| Formula | Symmetry | Case | Method | Remark | Result |
|---|---|---|---|---|---|
| In5PAs2Sb2 | Imm2 | - | GGA-PBEsol | without LO-TO splitting | highest zone-center phonon frequency 305 cm⁻¹ |
| ordered Sc<sub>3</sub>AsTe<sub>1.5</sub>Se<sub>0.5</sub> | C2/m | - | r2SCAN+SOC | - | density of states within about 0.4 eV of the Fermi level 0.504 states/eV per atom |
| ordered InAs<sub>0.5</sub>Sb<sub>0.5</sub> | Pm | neutral missing indium atom (site 6 of 6), vs. pure elements, 24 atoms/cell | PBEsol+D3(BJ) | doubtful: it includes the strain energy of another functional's geometry | formation energy 3.0 eV |
| Ga<sub>6</sub>Mg<sub>2</sub>Ba | Immm | - | GGA-PBEsol | - | density of states within about 0.2 eV of the Fermi level 0.328 states/eV per atom; shear modulus (Hill average) 29.36 GPa; Young's modulus (Hill average) 73.48 GPa; Poisson's ratio (Hill average) 0.251; longitudinal speed of sound in a polycrystal 4.130 km/s; transverse speed of sound in a polycrystal 2.380 km/s |
| hexagonal WO<sub>3</sub> | P6/mmm | hafnium replacing tungsten, 16.7% Hf substitution | DFT-LDA | doubtful: the moment doesn't fit the electron count, so bands are partly filled on this k-mesh | net spin moment of the cell 1.018 μB; largest spin moment on one atom 0.057 μB |
| TiVO4 | Pmma | (100) surface, 7.6 Å film | HSE06 hybrid DFT | doubtful: it includes the strain energy of another functional's geometry | surface energy 0.7 J/m² |
| La6Sb2AsTe3 | P-1 | Y substituting for La (next to 2 As, 1 Sb and 3 Te), 1 in 18 | r2SCAN meta-GGA | - | lattice constant a 4.547 Å; lattice constant b 9.173 Å; lattice constant c 10.22 Å; mean distance from the doped site to its 6 nearest neighbours 3.156 Å; change in volume per atom -0.719 % |
| Sc2Rh4ZnGa | P4/mmm | neutral Zn-on-Rh antisite, 32-atom cell, from the pure elements | GGA-PBEsol | - | formation energy 1.2 eV |
| IrLa<sub>2</sub>Ca | R-3m | - | GGA-PBEsol | - | volume 36 Å³ per atom |
| PaCs<sub>2</sub>F<sub>7</sub>(001) surface | C2/c | thickness t = 3.5 Å | HISS | - | calculated band gap 7.8 eV |
| Al<sub>2</sub>Cs<sub>2</sub>As<sub>2</sub>O<sub>9</sub> | P-1 | phosphorus replacing arsenic, 1 of 8 replaced | r2SCAN meta-GGA | doubtful: the cell isn't fully relaxed | calculated widest gap near the Fermi level 4.784 eV; calculated gap between filled and empty levels 4.784 eV |
| KNa2Sb | - | (110) film, about 8 Å thick, with In for the outermost Na | r2SCAN meta-GGA | - | calculated band gap 0.0 eV |
| Y<sub>3</sub>La<sub>2</sub> | R-3m | - | GGA-PBEsol | - | lowest optical phonon at the zone centre (negative if imaginary) 35.13 cm⁻¹ |
| orthorhombic SiS<sub>2</sub> | Ibam | lithium replacing silicon, 1 of 12 replaced | SevenNet-0+D3(BJ) (machine-learned potential) | - | substitution energy 1.3 eV |
| PdNiRh<sub>4</sub>Ti<sub>2</sub> | Cmmm | - | r2SCAN meta-GGA | - | density 10.17 g/cm³; mean distance to the nearest neighbour 2.624 Å; mean distance from Ni to its 12 nearest neighbours 2.662 Å; mean distance from Pd to its 12 nearest neighbours 2.715 Å |
| Al<sub>3</sub>Pd<sub>5</sub> | P6<sub>3</sub>/mcm | neutral missing aluminum atom, Al-rich case, periodic cell with 32 atoms | r2SCAN meta-GGA | - | formation energy 2.7 eV |